a Zn5Pd6Y(010) slab in Cmmm, orthorhombic (thickness t = 18.5 Å) was studied in HSE06 (remark: doubtful: it includes the strain energy of another functional's geometry), where its surface energy equals 1.35 J/m².
a Mo3Ta5(110) slab in P4/mmm, tetragonal (thickness t = 4.5 Å) was studied in MACE-MPA-0 (machine-learned potential), where its surface energy equals 2.48 J/m².
Within PBEsol, the (101) surface of Y2RhAl4Ge2 in I4/mmm (8.1 Å film) is found to have a surface energy of 1.50 J/m².
Within r2SCAN, a K4H3F(100) slab in I4/mmm, tetragonal (thickness t = 8.2 Å) is found to have a surface energy of 0.17 J/m².
a Sn4NiIr(101) slab in P4/mmm, tetragonal (thickness t = 10.9 Å) was studied in r2SCAN, where its surface energy equals 0.71 J/m².
Within LDA, a SrRbCl2Br(101) slab in P4/mbm, tetragonal (thickness t = 4.7 Å) (remark: doubtful: it includes the strain energy of another functional's geometry) is found to have a surface energy of 0.36 J/m².
a Zn2Pd3Nb(110) slab in P4/mmm, tetragonal (thickness t = 8.0 Å) was studied in r2SCAN, where its surface energy equals 1.82 J/m².
a Ca2AsI(11-20) slab in R-3m, rhombohedral (thickness t = 6.5 Å) was studied in r2SCAN+rVV10, where its surface energy equals 0.89 J/m².
an ordered Mg0.5Hg0.25Zn0.25Te(11-20) slab in P3m1, trigonal (thickness t = 9.0 Å) was studied in r2SCAN, where its surface energy equals 0.25 J/m².
an Au2Pd6Pt(100) slab in C2/m, monoclinic (thickness t = 12.5 Å) was studied in HSE06 (remark: doubtful: it includes the strain energy of another functional's geometry), where its surface energy equals 1.44 J/m².
The (010) surface of InAl4PAs4 in Cm (6.1 Å film) was studied in rMS-RPBEl (remark: doubtful: it includes the strain energy of another functional's geometry), where its surface energy equals 0.71 J/m².
Within r2SCAN, a Ta2ZrC(100) slab in Cmmm, orthorhombic (thickness t = 9.6 Å) is found to have a surface energy of 2.28 J/m².
an ordered InAs0.2Sb0.8(100) slab in Imm2, orthorhombic (thickness t = 9.1 Å) was studied in r2SCAN+rVV10 (remark: doubtful: it includes the strain energy of another functional's geometry), where its surface energy equals 0.55 J/m².
an In2Au3Pd(100) slab in C2/m, monoclinic (thickness t = 11.9 Å) was studied in BEEF-vdW (remark: doubtful: it includes the strain energy of another functional's geometry), where its surface energy equals 0.72 J/m².
Within PBEsol, a Ni4TaP2(001) slab in P42/mnm, tetragonal (thickness t = 3.5 Å) is found to have a surface energy of 2.20 J/m².
a Mn(111) slab in Pm-3n, cubic (thickness t = 4.1 Å) was studied in MEAM (force field), where its surface energy equals 1.55 J/m².
The (111) surface of SrTl3 in Pm-3m (16.9 Å film) was studied in PBEsol, where its surface energy equals 0.48 J/m².
a RuMnCaSi2(100) slab in I-4m2, tetragonal (thickness t = 4.0 Å) was studied in HISS (remark: doubtful: it includes the strain energy of another functional's geometry), where its surface energy equals 1.43 J/m².
a Sc3NO3(010) slab in P21/m, monoclinic (thickness t = 7.8 Å) was studied in HSE06, where its surface energy equals 2.00 J/m².
Within PBEsol+U, a ZnBeTe2(010) slab in Pna21, orthorhombic (thickness t = 16.5 Å) (remark: doubtful: it includes the strain energy of another functional's geometry) is found to have a surface energy of 0.38 J/m².
Within HSE06, a PdSc(010) slab in Cmcm, orthorhombic (thickness t = 9.8 Å) (remark: doubtful: it includes the strain energy of another functional's geometry) is found to have a surface energy of 1.14 J/m².
The (11-20) surface of Fe4PtNi3 in R3m (3.8 Å film) was studied in PBEsol, where its surface energy equals 2.45 J/m².
Within HSE06, a PtNa2Te2(010) slab in Cmc21, orthorhombic (thickness t = 11.4 Å) is found to have a surface energy of 0.35 J/m².
Within r2SCAN, a Sn4AuIr(101) slab in P4/mmm, tetragonal (thickness t = 11.3 Å) is found to have a surface energy of 0.53 J/m².
The (100) surface of Ta6Ru5Rh in C2/m (12.5 Å film) was studied in PBEsol, where its surface energy equals 3.11 J/m².
Within PBEsol, a tetragonal CrB(100) slab in I41/amd, tetragonal (thickness t = 7.2 Å) is found to have a surface energy of 4.50 J/m².
a Co3MoW2(110) slab in Pmm2, orthorhombic (thickness t = 4.3 Å) was studied in PET-OMat-S (machine-learned potential) (remark: doubtful), where its surface energy equals 2.35 J/m².
a GaIrTiMg(110) slab in F-43m, cubic (thickness t = 10.9 Å) was studied in r2SCAN+D3(BJ)+SOC (remark: doubtful: it includes the strain energy of another functional's geometry), where its surface energy equals 2.18 J/m².
The (110) surface of Sc3Pd2 in P4/mmm (9.2 Å film) was studied in SevenNet-l3i5 (machine-learned potential), where its surface energy equals 0.91 J/m².
Within LDA, the (11-20) surface of Au2AgZn in R-3m (7.2 Å film) (remark: doubtful: it includes the strain energy of another functional's geometry) is found to have a surface energy of 1.72 J/m².
The (010) surface of InAuNiSn in C2/m (8.3 Å film) was studied in PBEsol, where its surface energy equals 1.09 J/m².
a SrTeO4(010) slab in P2/c, monoclinic (thickness t = 6.0 Å) was studied in r2SCAN, where its surface energy equals 0.48 J/m².